First-principles data

r²SCAN, against HSE06's band edges gives Niᵢ in O₄SnSr₂ (Cmce) a donor depth below Ec of 1.08 eV and a trap depth of the deepest defect level, relative to the nearest band edge of 2.17 eV.
a hydrogen-like model (on r²SCAN+rVV10's band mass) gives Naᵢ in Ag₂CdGeSeTe₃ (Cm) (remark: a hydrogen-like estimate) a donor depth below Ec of 0.01 eV and a trap depth of the deepest defect level, relative to the nearest band edge of 0.01 eV.
r²SCAN, against HSE06's band edges predicts that Fe_Al in ordered Ga₀.₂₅Al₀.₇₅N (Pm) has a donor depth below Ec of 4.09 eV, an energy of the defect's acceptor level (E_VBM = 0) of 3.57 eV and a trap depth of the deepest defect level, relative to the nearest band edge of 1.36 eV.
r²SCAN, against HSE06's band edges predicts that interstitial Zn in Ba2Bi2O5 (P21/c) has a donor depth below Ec of 0.68 eV and a trap depth of the deepest defect level, relative to the nearest band edge of 0.68 eV.
r²SCAN, against HSE06's band edges predicts that Fᵢ in ordered Ge₀.₂₅Si₀.₇₅O₂ (P3₂21) has a donor depth below Ec of 5.56 eV, a trap depth of the deepest defect level, relative to the nearest band edge of 2.00 eV and an energy of the defect's acceptor level (E_VBM = 0) of 2.00 eV.
r²SCAN, against HSE06's band edges predicts that Pd_Ge in Be₂GeN₄Si (I4̄) has a donor depth below Ec of 3.19 eV, an energy of the defect's acceptor level (E_VBM = 0) of 2.25 eV and a trap depth of the deepest defect level, relative to the nearest band edge of 2.25 eV.
r²SCAN, against HSE06's band edges predicts that Hᵢ in BaCa₆O₁₇P₄ (R3̄m) has a donor depth below Ec of 2.06 eV, a trap depth of the deepest defect level, relative to the nearest band edge of 2.06 eV, an energy of the defect's acceptor level (E_VBM = 0) of 4.00 eV and a ΔE_form(H_i, q = +1, EF = E_VBM) for a H₂ gas reservoir of -2.26 eV.
r²SCAN, against HSE06's band edges predicts that Te_Pd in O₆PdSrTe (P312) has a donor depth below Ec of 0.99 eV and a trap depth of the deepest defect level, relative to the nearest band edge of 0.99 eV.